Calculated properties

1. umangite (Cu₃Se₂), (001) in-plane biaxial strain of +2.25%: PBE D(E) averaged from about 0.2 eV below to about 0.2 eV above E_F 0.834 states/eV per atom